According to r2SCAN+rVV10//rev-vdW-DF2, the reaction SiH2I2* → SiHI2* + H* on Co/Si-terminated CoSi(100) precovered with 1.9 (Cp) per nm² (1.56 nm² cell) (remark: the same calculation in rev-vdW-DF2 missed its lab check on clean surfaces' barriers; the slab's lower magnetic state isn't used; the clean surface's cell may differ in width; the clean surface's value is doubtful) has a ΔΔE_TS (covered − clean, each vs. gas phase) of -0.28 eV.
At the spin-polarized r2SCAN+rVV10 on geometries relaxed without spin level, a shorted PbZr0.5Ti0.5O3 FeCAP (P4mm phase, (001) orientation) with SrO-terminated SrVO3(001) on both sides (17 cation planes thick, ending in (Zr,Ti)O2, ordered alloy, cubic perovskite SrVO3 strained to fit the film, abrupt single-domain model) (remark: the same calculation in r2SCAN+rVV10 missed its lab check; sensitive to spin; carriers spilled into the film in r2SCAN+rVV10, so barriers and fields reflect a pinned band edge, not the interface; includes any change in the interface's bonding) shows a Φn(P away from electrode) − Φn(P toward electrode) of 2.11 eV.
According to r2SCAN+rVV10//rev-vdW-DF2, CHCCHCC* → CHCCHC* + C* on Ir(100) (remark: not checked against measurements) has a ΔE of reaction with adsorbates at infinite separation of -0.66 eV.
At the RPBE on r2SCAN geometries level, vacancy-assisted Ge migration in cubic hafnium carbide (No. 225) (on Hf's site, paired with a vacancy of Hf, rich limits set by the pure elements or spontaneous vacancies, ignoring other compounds) (remark: the same calculation in r2SCAN missed its lab check; diffusion in real samples may be far faster) shows an activation energy of diffusion with equilibrium vacancies, Hf-rich of 10.33 eV and an activation energy of diffusion with equilibrium vacancies, C-rich of 9.21 eV.
At the DD-PBE0 on HSE06 geometries level, La on Al's site next to La on Al's site in alpha-Al2O3 (R-3c) (charge -1, spin 1/2, about C1 symmetry, nucleus: Al with 6 O at 1.81 to 1.99 Å, 3.86 Å from the atom with the most spin) (remark: the isotropic part lacks core polarization) shows an isotropic hyperfine parameter a for ²⁷Al of 50.1 MHz and a ²⁷Al dipolar hyperfine coupling b (A∥ = a_iso + 2b) of 1.63 MHz.
At the harmonic transition-state theory on optB88-vdW//rev-vdW-DF2 level, the reaction N2H4* → NH2NH* + H* on Mo(110) precovered with 1.8 CH2CHCHCH2 per nm² (1.12 nm² cell) (remark: the same calculation in rev-vdW-DF2 missed its lab check on clean surfaces' barriers; the layer has a lower arrangement that the search missed; any barrier to entering the layer is left out) shows a log10 of the reactive sticking coefficient at 300 °C, neglecting site blocking by the layer of 0.0.
At the RPBE//rev-vdW-DF2 level, the reaction SiI3N(C(CH3)(NCH3))(CH3)* → SiI2N(C(CH3)(NCH3))(CH3)* + I* on Ni/Si-terminated NiSi(010) (axes b < a < c) (remark: a lower, chelated state may have been missed; may include a sideways shift of the top layer, which this method favours) shows an activation energy from the adsorbed reactant of 0.57 eV.
According to harmonic transition-state theory on RPBE//rev-vdW-DF2, the reaction Ni(CH2CHCH2)(Cp)* → Ni(cyclo[CCHCHCHCH])(CH2CHCH2)* + H* on Ni-terminated δ-Ni2Si(100) (axes b < a < c) precovered with 7.6 H per nm² (1.05 nm² cell) (remark: the layer rearranges into a higher form than its reference, and a lower one may exist; DFT didn't follow the whole path; may be too fast, as any rise to the separated fragments isn't counted) has a log10 of the reactive sticking coefficient at 300 °C, neglecting site blocking by the layer of -18.6.
At the r2SCAN ΔSCF on r2SCAN+rVV10 geometries level, a C atom (bonded to 3 H and B, and to Ti of the surface; one of 2 alike) of intact adsorbed BMe3 on bare TiN(100) (coverage 0.86 per nm²) (remark: not checked against measurements; the hole is probably overscreened in this small cell) shows a core-level C 1s binding-energy shift (relative to C bonded to 3 H and B in gaseous BMe3, after adding the adsorbate-free surface's work function) of -2.52 eV and a final-state (screening) part of the C 1s shift (relative to C bonded to 3 H and B in gaseous BMe3, after adding the adsorbate-free surface's work function) of -2.44 eV.
According to RPBE//r2SCAN+rVV10, the reaction Ge2H6(g) + H* → GeH3* + GeH4(g) (exchange with a surface group; the molecule's Ge atom gives one of its own H atoms to the leaving group, and takes the surface's) at a surface Si atom at a step's edge on hydrogen-passivated silicon (001) 2×1 surface having SB steps without rebonded edge atoms (4.73 nm² cell) (remark: not checked against measurements) has an activation energy (largest minimum-to-saddle rise) of 1.63 eV, a transition state energy with respect to the isolated reactants of 1.86 eV and a back-reaction barrier (largest minimum-to-saddle climb) of 1.37 eV.
According to HSE06, the Sc_Hf–F_O complex in ordered Hf0.5Zr0.5O2 (No. 7) (polar orthorhombic phase, Hf and Zr in alternate (001) planes, charge -1, spin 1/2, on the O site with 2 Hf and 1 Zr at a mean 2.11 Å, about C1 symmetry, nucleus: Zr with 7 O at 2.02 to 2.30 Å, 3.52 Å from the atom with the most spin) (remark: hardly checked against measurements for such a metal; much of the isotropic part may be the PAW potential's error; the isotropic part is numerically unsure by about 3 MHz; the orbital term is left out, and may be large; the isotropic part lacks core polarization) has a zirconium-91 principal hyperfine coupling (smallest in magnitude) of -6.82 MHz, a ⁹¹Zr principal hyperfine coupling constant of intermediate magnitude of -8.03 MHz and a largest-magnitude principal value of the ⁹¹Zr hyperfine tensor of -8.84 MHz.
At the r2SCAN+rVV10 level, the reaction Si-N + HBr → Si-Br + H-N of one molecule with one Si-N bond in amorphous Si4O5N2 (at one 1.75 Å bond picked for a low product, with the attacked Si bonded to 2 O and 2 N, and the leaving N to 3 Si at angles of 88° and 137° to the bond) (remark: not checked against measurements; a learned potential made the glass) shows an initial-state energy (molecule next to the bond) referenced to the free gas and the bare glass of -0.29 eV.
At the transition-state theory on r2SCAN+rVV10 level, the reaction Hf-O + HBr → Hf-Br + H-O of one molecule with one Hf-O bond in amorphous Hf2Si2O5N2 (at one 2.02 Å bond picked for a low transition state, with the attacked Hf bonded to 3 O and 2 N, and the leaving O to 1 Si and 1 Hf at an angle of 104° to the bond) (remark: not checked against measurements; a learned potential made the glass; the search is unsure in glasses with a metal; the attacked bond doesn't fully break; no tunnelling or back reaction) shows a log10 of the first-order rate constant in s⁻¹ at 400 °C for a molecule adjacent to the bond of 12.2, a log₁₀ k_eff (effective rate per bond in s⁻¹, equilibrium with 1 bar gas, 400 °C) of 1.2, a log10 of the first-order rate constant in s⁻¹ at 900 °C for a molecule adjacent to the bond of 12.6 and a log₁₀ k_eff (effective rate per bond in s⁻¹, equilibrium with 1 bar gas, 900 °C) of 3.3.
According to r2SCAN-D4//ωB97X-D3(BJ), the gas-phase dissociation VPhCl3 → VPhCl2 + Cl (remark: not checked against measurements) has a bond dissociation energy at 0 K of 3.75 eV.
According to r2SCAN+rVV10, the reaction Ga-O + H2 → Ga-H + H-O of one molecule with one Ga-O bond in amorphous Ga2O3 (at one 1.87 Å bond picked as typical, with the attacked Ga bonded to 4 O, and the leaving O to 3 Ga at angles of 111° and 121° to the bond) (remark: this method missed its lab check on reaction energies; a learned potential made the glass; other bonds change too; the search is unsure in glasses with a metal; reducing the cations instead may be far more favourable) has a Gibbs energy of reaction ΔrG (25 °C, all partial pressures 1 bar) of 1.71 eV, a Gibbs energy of reaction ΔrG (400 °C, all partial pressures 1 bar) of 2.20 eV and a Gibbs energy of reaction ΔrG (900 °C, all partial pressures 1 bar) of 2.84 eV.
At the LAK on r2SCAN geometries level, an O atom (bonded to 4 Zn; 3.68 Å from the defect) at interstitial H (charge +1; as a hydroxyl; nearest metals Zn at 2.4 Å, In at 2.5 Å, Zn at 2.5 Å, In at 2.6 Å and Zn at 3.0 Å) in amorphous In-Zn-O with In:Zn = 1:3 (remark: such values missed their lab check; a learned potential made the glass; the sign means little, as η is near 1) shows a C_Q (e²qQ/h) of ¹⁷O of -1.05 MHz.
At the r²SCAN level, an In atom (bonded to 5 O; 3.47 Å from the defect) at interstitial H (charge -1; as a hydroxyl; nearest metals In at 2.4 Å, In at 2.5 Å, In at 2.7 Å, In at 2.9 Å and In at 2.9 Å) in glassy In2O3 (remark: not checked against measurements; a learned potential made the glass; it may ionize in a larger cell; metals trap two of the electrons, and in HSE06 such forms are almost never as stable as charge +1; includes a lasting rearrangement of the glass; without the cell's charged background, about 0.2 eV higher per unit of positive charge; with the core hole its sign may differ) shows an In 1s binding energy shift without final-state effects, relative to the In average in the defect-free film of 0.51 eV and an initial-state ΔBE(In 1s) vs. the same atom without the defect of 0.07 eV.
According to r2SCAN+rVV10//rev-vdW-DF2, a SiHCl3 adsorbate on Si-terminated TaSi2(10-12) bearing 7.9 Br atoms nm⁻² (1.53 nm² cell) (remark: the same calculation in rev-vdW-DF2 missed its lab check on clean surfaces; the surface itself rearranges; an adsorbed state may be short-lived; the layer has a lower arrangement that the search missed; may include a further rebuilding of the surface) has a change in adsorbate binding energy from the clean surface (positive = weakened, negative = strengthened) of 0.04 eV.
At the r²SCAN level, an O atom (bonded to 3 In and 1 Ga; to 2 In and 1 Ga without the defect; 2.56 Å from the defect) at an O vacancy holding one H (charge +1; as H on metal; the missing O was bonded to 3 In and 1 Ga; nearest metals Ga at 2.0 Å, In at 2.1 Å, In at 2.2 Å, In at 2.4 Å and In at 3.6 Å) in amorphous In-Ga-O with In:Ga = 3:1 (remark: such values missed their lab check; a learned potential made the glass) shows a C_Q (e²qQ/h) of ¹⁷O of 2.81 MHz and an electric field gradient asymmetry parameter of 0.76.
At the r2SCAN on r2SCAN+rVV10 geometries level, a C atom (bonded to H and 2 C; one of 4 alike) of intact adsorbed benzotriazole on clean (-111)-oriented monoclinic HfO2 surface (coverage 0.76 per nm²) (remark: at best metastable, as a reacted form is lower) shows a Q_Bader of C (ground state) of 0.04 e and a spread of initial-state C 1s binding-energy shifts over like sites (maximum minus minimum) of 0.28 eV.
According to r2SCAN+rVV10, beryllium and titanium co-doped zinc blende AlN, 4.17 at.% Be and 4.17 at.% Ti on the cation sublattice (stress-free, one quasi-random Al44Be2Ti2N48 cell) has an effective number of nearest neighbors of N of 4.0 and an average bond length of N of 1.888 angstrom.
At the rev-vdW-DF2//r2SCAN+rVV10 level, the ligand transfer F* + AlCl(CH3)2 → CH3* + AlFCl(CH3), which hands CH3 to a top Ga atom (originally bonded to 3 N and 3 F) on 3/4-ML F-covered GaN(0001) (ML = one F per top Ga) (1.40 nm² cell) (remark: r2SCAN+rVV10 missed its lab check on barriers; a barrierless path may exist; a bond has opened before the start, over an unknown barrier; other bonds change too; the polar slab has an unscreened field) shows an activation energy from the adsorbed state of 0.17 eV and an effective barrier including desorption, defined as the largest rise from any state to a later state of 3.08 eV.
At the LDA level, (Ga, Ta) co-doped BaTiO3 perovskite (1 Ga and 1 Ta on Ti sites per 8 f.u.) (lowest arrangement found, stress-free, space group Cm, pseudocubic axes a ≤ b ≤ c) (remark: not checked against measurements) shows an a-axis length of 3.954 angstrom, a b-axis length of 3.954 angstrom, a c-axis length of 3.965 angstrom, a formula unit volume Vfu of 62.00 Å³ and an average inter-octahedral bond angle at the shared anions of 176.0 °.
According to HSE06, F on O's site next to N on O's site in MgO (Fm-3m) (charge +1, spin 1/2, about C2 symmetry, nucleus: N with 6 Mg at 2.10 to 2.17 Å, part of the defect and with the most spin) has a ¹⁴N Fermi contact hyperfine constant of 11.2 MHz, a nitrogen-14 anisotropic hyperfine parameter (A∥ − a)/2 of 35.6 MHz, a ¹⁴N NQCC of 6.84 MHz, an asymmetry parameter η of 0.02, a spin-up minus spin-down electron count in the atom's Voronoi cell of 0.785 electrons and a s-projected spin magnetization within the atom's PAW sphere of 0.015 electrons.
At the harmonic transition-state theory on optB88-vdW//rev-vdW-DF2 level, the reaction Rh(CH2CHCCH2)(Cp)* → Rh(Cp)* + CH2CHCCH2* on Rh(211) (remark: the same calculation in rev-vdW-DF2 missed its lab check on barriers; an adsorbate's ring lies on the surface, and has nearly left its metal) shows a log10 of the reverse rate constant in s⁻¹ at 300 °C, per site at unit coverages of 11.0.
According to HSE06, aluminum substituting for hafnium near the interface of amorphous HfO2 on amorphous InGaZn4O7 (1.0 Å into the amorphous HfO2 from interface 1, at a site bonded to 5 O) (remark: one site in one model) has a net magnetic moment (spin only) in charge state 0 of 1 Bohr magnetons, a shortest bond distance from the Al atom, to a neighbouring O, charge state 0 of 1.757 angstrom, an IAO atomic charge of Al for the defect in charge state 0 of 1.20 e and a peak single-atom spin from Hirshfeld population analysis, on O, in the 0 charge state of 0.50 Bohr magnetons.
According to r2SCAN+rVV10, a free-standing (100) film of 6 cation layers cut from body-centred tetragonal (P42/mnm) ZnO (indexed on a 5.5 × 5.5 × 3.3 Å cell, 2×1 cell, with 4 H2O taken up on each face per 36 Å² cell) (remark: not checked against measurements) has an average metal–oxygen bond distance for surface O bonded to 3 cations of 1.92 angstrom, an average Bader charge of 3-fold coordinated surface O of -1.27 e, an average metal–oxygen bond distance for surface O bonded to 4 cations of 1.98 angstrom, an average Bader charge of 4-fold coordinated surface O of -1.27 e, an average M–OH bond length for surface OH coordinated to 1 cation of 1.94 angstrom and an average q_Bader of surface OH bound to 1 cation of -0.67 e.
At the r²SCAN level, an O atom (bonded to 3 In; to 3 In and 1 Zn without the defect; 2.70 Å from the defect) at interstitial H (charge -1; as H on metal; nearest metals Zn at 1.6 Å, In at 2.4 Å, Ga at 2.9 Å, In at 3.0 Å and In at 3.0 Å) in amorphous InGaZnO_x (In/Ga/Zn molar ratio 4/1/1) (remark: such values missed their lab check; a learned potential made the glass; usually not the lowest form at this charge) shows a C_Q (e²qQ/h) of ¹⁷O of 3.64 MHz and an electric field gradient asymmetry parameter of 0.60.
At the ωB97M-V/SMD//B3LYP-D4 level, the aqueous cleavage of the Si-N bond of Si(NHSiH3)(NH2)2-NH2 (a cluster model of silicon nitride) by H3PO4 with H3O⁺ (3 further explicit waters, etchant at 1 mol/L, its parts already together, a second alternative to the lowest path found, associative path) (remark: this method missed its lab check; ωB97M-V's Si-N barriers are far below those from measured etch rates) shows an effective activation Gibbs energy at 25 °C (maximum rise above the lowest preceding minimum, reactants included) of 43.1 kJ mol⁻¹.
At the PBEsol level, AlN (wurtzite), Sr content 12.5% and Sn content 12.5% of cation sites (stress-free, one quasi-random Al36Sr6Sn6N48 cell, lowest unconstrained path found for polarization reversal in 48 formula units) (remark: not checked against measurements) shows a polarization reversal barrier of 68.3 meV per formula unit.
At the r2SCAN+rVV10 with HSE06 band edges level, the C_Sb defect in monoclinic BiSbTe3 (No. 10) (an ordered alloy) (remark: an unsure finite-size correction; a charge may not be stable; this method missed its lab check on levels) shows a 0–0 transition energy for hole capture starting from charge state -1 of 0.41 eV.
At the HSE06 level, the C_i defect in diamond-cubic germanium (No. 227) (at the measured lattice, charge +1, spin 1/2, about C2v symmetry, nucleus: Ge with 4 Ge at 2.43 to 2.45 Å, 7.04 Å from the atom with the most spin, mean of 4 alike) shows a spin-up minus spin-down electron count in the atom's Voronoi cell of 0.004 electrons and a p-projected spin magnetization within the atom's PAW sphere of 0.002 electrons.